First-principles data

## α-cristobalite SiO₂(101) with a single-silanol density of 4.9 nm⁻², band of the bend of OH bonded to Si (the 2nd highest in wavenumber of 3 such; one mode per cell) at the reacting site after the step Mo(CO)6 → Mo(CO)5* + CO, in-plane cell area of 1.6 nm²
GGA-PBEsol results
remark: such values missed their lab check in r2SCAN+rVV10; the product may have lower forms
harmonic frequency ω: 860 cm-1

## cubic Cu (Fm3̄m, #225), stretched along [111] with all other stress components relaxed to a constant 8 GPa hydrostatic pressure, stress and strain in excess of their hydrostatic values
r²SCAN results
remark: past the first instability in r2SCAN
lateral strain normal to both the tensile axis and [11̄0] at 27.5% elongation: -3.6 %
lateral strain normal to both the tensile axis and [11̄0] at 30% elongation: -3.8 %

## Si(100)-(2×1):H with one H per dimer atom, reaction Si-H* + SiH4 → Si-SiH3* + H2, A = 1.18 nm² per cell
HSE06-D3(BJ)//r²SCAN+rVV10 results
remark: r2SCAN+rVV10 missed its lab check on barriers
energy barrier with respect to the adsorbed state: 2.48 eV
apparent activation energy relative to the separated reactants: 2.19 eV

## an interstitial O2 molecule in amorphous In-Zn oxide (In:Zn = 2:1), at a site beside a void where it rests at charge 0 as a triplet O2 molecule, with O bonded to Zn at 2.20 Å, and O bonded to Zn at 2.22 Å, Fermi level at the conduction band minimum, against O2 gas
HISS results
remark: a learned potential made the glass; not checked against measurements, and a related check on crystals missed; without dispersion; one site in one model
charged-state formation energy (q = 0): 1.44 eV
charged-state formation energy (q = -2): -1.18 eV

## HF-assisted hydrolysis of the Ge–Ge bond in the germanium cluster model Ge(GeH₃)(OH)₂-GeH₃ in aqueous solution, adduct-free direct alternative to the lowest reaction path identified, at 1 M etchant with 3 more explicit waters
PBE0-D3(BJ)/SMD//B3LYP-D4 results
remark: this method missed its lab check; ωB97M-V's barriers for Ge and SiGe are far above those from measured etch rates
free energy of activation ΔG_act (25 °C, max. rise from reactants or any prior minimum): 144.5 kJ mol⁻¹

## wz-Al₀.₇₅Sc₀.₂₅N with O impurities on 12.5% of anion lattice sites, compensated by vacancies on 4.17% of cation lattice sites, zero stress, one Al₃₄Sc₁₂N₄₂O₆ special quasirandom structure (SQS)
GGA-PBEsol results
remark: not checked against measurements
a-axis lattice constant: 3.235 Å
lattice parameter c: 4.967 Å

## the gas-phase dissociation AlMe(SMe) → Al(SMe) + CH3
r²SCAN-D4//ωB97X-D3(BJ) results
remark: not checked against measurements
energy required to break the bond at T = 0 K: 1.85 eV

## OH-covered a-InGaZnO₄ with 6.9 OH sites per nm², reaction O-H* + SiHCl3 → O-SiHCl2* + HCl (first ligand exchange), in-plane supercell area of 1.16 nm²
HSE06-D3(BJ)//r²SCAN+rVV10 results
remark: r2SCAN+rVV10 missed its lab check on barriers; a higher saddle may lie on the way; one patch of a glass that a learned potential made; other bonds change too
ΔE‡ relative to the adsorbed reactants: 0.43 eV
overall ΔE‡ including the desorption step (greatest rise from any state to any that follows it): 0.56 eV